First-principles data

## bare C54-TiSi2(001), surface Ti atom (bonded to 8 Si, and to Cl of the adsorbate; level with the adsorbate-free surface's top heavy atom; one of 3 alike) beside reacted SiHCl3 (split into Cl2HSi (on Si and Ti) and Cl (on Ti)), coverage 0.64 per nm²
RPBE ΔSCF on r²SCAN+rVV10 geometries results
remark: its lab check passed, but had no case like this; the thin slab distorts; the surface is metastable, as it has a lower form; other products may be lower
XPS chemical shift of Ti 2p3/2 from the substrate component: 0.53 eV

## clean TiN(100), surface Ti atom (bonded to 5 N, and to O of the adsorbate; 0.1 Å below the adsorbate-free surface's top heavy atom; one of 3 alike) beside intact adsorbed tricarbonyl(1,3-cyclohexadiene)ruthenium, coverage 0.86 per nm²
PBEsol ΔSCF on r²SCAN+rVV10 geometries results
remark: its lab check passed, but had no case like this
XPS chemical shift of Ti 2p3/2 from the substrate component: 0.14 eV

## hydroxylated monoclinic HfO2(-111), with 2.3 terminal OH and 2.3 bridging OH per nm², Ti atom (in C9H21O3Ti; bonded to 3 O, and to 2 O of the surface) of the adsorbed product of the step O-H* + Ti(OiPr)4 → O-Ti(OiPr)3* + iPrOH, coverage 0.76 per nm²
HSE06 ΔSCF on r²SCAN+rVV10 geometries results
remark: not checked against measurements; the product may have lower forms; less sure for a transition metal in a compound
core-level Ti 2p3/2 binding-energy shift (relative to Ti bonded to 4 O in gaseous Ti(OiPr)4): 0.17 eV

## clean rutile TiO2(110), surface Ti atom (bonded to 5 O, and to N of the adsorbate; 1.0 Å below the adsorbate-free surface's top heavy atom) beside the adsorbed product of the step Hf(NMe2)4 → Hf(NMe2)3* + NMe2*, coverage 0.87 per nm²
PBEsol ΔSCF on r²SCAN+rVV10 geometries results
remark: its lab check passed, but had no case like this; the product may have lower forms; less sure, as electrons probably drifted into a level that the hole pulls down; less sure for a transition metal in a compound
XPS chemical shift of Ti 2p3/2 from the substrate component: -0.30 eV

## α-cristobalite SiO2(101) slab with single (Q3) silanols at a coverage of 4.9 nm⁻², Ti atom (in C3H11HfO6Ti; bonded to 4 O) of the adsorbed product of the step Hf-O-H* + Ti(OMe)4 → Hf-O-Ti(OMe)3* + MeOH (earlier: HfCl4 binds at O-H and loses Cl as HCl, then H2O replaces the grafted group's Cl with OH, releasing HCl (three times)), coverage 0.61 per nm²
HSE06 ΔSCF on r²SCAN+rVV10 geometries results
remark: not checked against measurements; the product may have lower forms; less sure for a transition metal in a compound
core-level Ti 2p3/2 binding-energy shift (relative to Ti bonded to 4 O in gaseous Ti(OMe)4): 0.72 eV

## bare (100)-oriented silicon surface with asymmetric dimers in a primitive (2×2) pattern, Ti atom (in Br3Ti; bonded to 3 Br, and to 4 Si of the surface) of reacted TiBr4 (split into Br3Ti (on Si) and Br (on Si)), coverage 0.85 per nm²
PBEsol ΔSCF on r²SCAN+rVV10 geometries results
remark: not checked against measurements; other products may be lower; less sure, as electrons probably drifted into a level that the hole pulls down; less sure for a transition metal in a compound
shift in Ti 2p3/2 core ionisation energy relative to titanium attached to 4 Br in TiBr4 gas: -3.37 eV

## clean RuAl(110), Ti atom (bonded to 4 N, and to Al of the surface) of intact adsorbed Ti(NMe2)4, coverage 1.00 per nm²
PBEsol ΔSCF on r²SCAN+rVV10 geometries results
remark: not checked against measurements; less sure for a transition metal in a compound
core-level Ti 2p3/2 binding-energy shift (relative to Ti bonded to 4 N in gaseous Ti(NMe2)4, after adding the adsorbate-free surface's work function): -0.52 eV

## pristine ruthenium (0001) substrate, Ti atom (in ClTi; bonded to Cl, and to 3 Ru of the surface) of the adsorbed product of the step TiCl2* → TiCl* + Cl* (earlier: TiCl4 dissociates at its bond to Cl, then the fragment gives Cl to the face), coverage 0.99 per nm²
r²SCAN ΔSCF on r²SCAN+rVV10 geometries results
remark: not checked against measurements; the product may have lower forms; less sure for a transition metal in a compound
XPS chemical shift of Ti 2p3/2 vs. Ti bonded to 4 Cl in TiCl4(g) (adsorbate-free surface work function added): -5.74 eV
initial-state Ti 2p3/2 binding energy shift (vs. Ti bound to 4 Cl in gaseous TiCl4, work function of the adsorbate-free surface added): -2.23 eV
screening contribution ΔE_scr to the Ti 2p3/2 XPS shift from Ti with 4 Cl nearest neighbours in TiCl4 vapour, after adding the surface's pre-adsorption work function: -3.51 eV

## bare NiAl(110), Ti atom (in I3Ti; bonded to 3 I, and to Ni of the surface) of reacted TiI4 (split into I3Ti (on Ni) and I (on Al and Ni)), coverage 1.08 per nm²
r²SCAN ΔSCF on r²SCAN+rVV10 geometries results
remark: not checked against measurements; other products may be lower; less sure for a transition metal in a compound
core-level Ti 2p3/2 binding-energy shift (relative to Ti bonded to 4 I in gaseous titanium tetraiodide, after adding the adsorbate-free surface's work function): -3.38 eV
initial-state part of the Ti 2p3/2 shift (relative to Ti bonded to 4 I in gaseous titanium tetraiodide, after adding the adsorbate-free surface's work function): -0.60 eV
final-state (screening) part of the Ti 2p3/2 shift (relative to Ti bonded to 4 I in gaseous titanium tetraiodide, after adding the adsorbate-free surface's work function): -2.78 eV

## gaseous dichlorobis(cyclopentadienyl)titanium (TiCp2Cl2), Ti atom (bonded to 2 Cl and 10 C), isolated molecule
RPBE ΔSCF on r²SCAN+rVV10 geometries results
remark: less sure for a transition metal in a compound
shift in Ti 2p3/2 core ionisation energy relative to titanium attached to 4 Cl in TiCl4 gas: -2.41 eV

## pristine iridium (111) substrate, Ti atom (bonded to 4 Cl, and to 2 Ir of the surface) of intact adsorbed TiCl4, coverage 0.98 per nm²
RPBE ΔSCF on r²SCAN+rVV10 geometries results
remark: not checked against measurements; less sure for a transition metal in a compound
XPS chemical shift of Ti 2p3/2 vs. Ti bonded to 4 Cl in TiCl4(g) (adsorbate-free surface work function added): -4.07 eV

## amorphous Ta2O5 with 4.7 OH per nm², Ti atom (in C6H18N3Ti; bonded to 3 N, and to 3 O of the surface) of the adsorbed product of the step O-H* + Ti(NMe2)4 → O-Ti(NMe2)3* + HNMe2, coverage 0.79 per nm²
PBEsol ΔSCF on r²SCAN+rVV10 geometries results
remark: not checked against measurements; one small patch, and a learned potential made the glass; the surface is metastable, as it has a lower form; the product may have lower forms; less sure for a transition metal in a compound
core-level Ti 2p3/2 binding-energy shift (relative to Ti bonded to 4 N in gaseous Ti(NMe2)4): 0.43 eV